When cubic Mg3P2 in Ia-3 is calculated with r2SCAN, the field gradient Vzz (Mg) is -1.07 ×10²¹ V/m², the field gradient's asymmetry (Mg) is 0.65, the quadrupole coupling size (Mg) is 5.16 MHz and the highest NQR line (Mg) is 1.45 MHz.
When orthorhombic YPtGe in Pnma is calculated with r2SCAN, the electrons per atom (filled shells, Ge 4p) is 3.0 and the band centre from the Fermi level (filled shells, Ge 4p) is -3.30 eV.
We ran r2SCAN on La3MgZn8 in R3m and found that its mean Bader charge (La) is 1.13 e, its mean Bader charge (Mg) is 1.41 e and its mean Bader charge (Zn) is -0.60 e.
When rhombohedral Pr7SiBr12 in R-3 is calculated with r²SCAN+rVV10, the plasma frequency is 1.22 eV, the rms Fermi velocity is 2.15 ×10⁵ m/s, the resistivity times mean free path is 77.1 ×10⁻¹⁶ Ω m², the lowest plasma frequency is 1.17 eV, the highest plasma frequency is 1.24 eV and the resistivity times mean free path along best axis is 74.3 ×10⁻¹⁶ Ω m².